DFT results

1. Sr2Zn2As3 (space group C2/m): r2SCAN+rVV10 energy separation to the next conduction band at the CBM 0.85 eV, smallest energy separation to the next band among states near the valence band maximum 0.41 eV, m_h* along the lightest direction 0.19 m0, effective hole mass m_h* along the direction of largest mass 5.33 m0, energy separation between the VBM and the opposite-spin valence band edge 0.00 eV, splitting between the top two valence bands at the VBM 0.70 eV
2. Cd5TeS4 (space group I-4, no. 82): DD-r2SCANH with spin-orbit coupling offset of the lowest direct gap above the band gap computed with DD-r²SCANH 0.00 eV
3. L12 NbRu3 (space group Pm-3m): r2SCAN modulus of rigidity 134 GPa, E 349 GPa
4. Tl2Hf5N3 (space group R-3m, no. 166): r2SCAN volume 15.8 Å^3/atom
5. Zr3CdO (space group Cmcm, no. 63): r2SCAN ΔH_f -1.23 eV atom⁻¹
6. LaZn8Ti7F48 (space group R-3, no. 148): r2SCAN0 volumetric mass density 3.69 g/cc, formation energy with respect to competing phases 57 meV/atom
7. CdIn4As4S (space group R3m): r2SCAN modulus of rigidity 26 GPa, E 69 GPa
8. (0 0 1) Sr4Ge3O10 surface (space group I4/mmm, no. 139): r2SCAN ionization potential 3.68 eV